Calculated properties

the gas-phase ion-pair formation e⁻ + La(iPrCp)2 → La(iPrCp)⁺ (rearranged) + iPrCp⁻ + e⁻ was studied in ωB97M-V//ωB97X-D3(BJ) (remark: not checked against measurements), where its thermodynamic energy threshold E_thr at 0 K equals 7.12 eV.
Within r2SCAN-D4//ωB97X-D3(BJ), the gas-phase EI fragmentation pathway MoHF3 + e⁻ → MoF3 + H⁺ + 2e⁻ (remark: not checked against measurements) is found to have a thermodynamic energy threshold E_thr at 0 K of 16.14 eV.
Within B2GP-PLYP-D3(BJ)//ωB97X-D3(BJ), the gas-phase dissociative electron attachment e⁻ + GeMe2(OMe)2 → GeMe(OMe)2⁻ + CH3 (remark: not checked against measurements) is found to have a thermodynamic energy threshold E_thr at 0 K of 1.47 eV.
Within PBE0-D3(BJ)//ωB97X-D3(BJ), the gas-phase ion-pair dissociation e⁻ + GaCl2(NC4H8) → GaCl(NC4H8)⁺ + Cl⁻ + e⁻ (ligand: pyrrolidino) (remark: not checked against measurements) is found to have a thermodynamic energy threshold E_thr at 0 K of 7.81 eV.
the reaction SiHF(g) + e⁻ → SiH⁻(g) + F(g) was studied in r2SCAN-D4//ωB97X-D3(BJ) (remark: not checked against measurements), where its thermodynamic energy threshold E_thr at 0 K equals 4.59 eV.
Within ωB97M-V//ωB97X-D3(BJ), the gas-phase ion-pair formation e⁻ + RuCp(SiH3)(CO)2 → RuCp(CO)2⁺ + SiH3⁻ + e⁻ (remark: not checked against measurements) is found to have a thermodynamic energy threshold E_thr at 0 K of 8.48 eV.
the gas-phase dissociative electron attachment e⁻ + Ta(OEt)2 → Ta(OEt) + OEt⁻ was studied in B2GP-PLYP-D3(BJ)//ωB97X-D3(BJ) (remark: not checked against measurements; a ground state's spin is unsure; spin-contaminated), where its thermodynamic energy threshold E_thr at 0 K equals 4.03 eV.
the gas-phase dissociative ionization e⁻ + V(NMe2)3 → V(NMe2)2 + NMe2⁺ + 2 e⁻ was studied in r2SCAN-D4//ωB97X-D3(BJ) (remark: not checked against measurements; a ground state's spin is unsure; the ion is taken intact, though it has a lower isomer), where its thermodynamic energy threshold E_thr at 0 K equals 11.63 eV.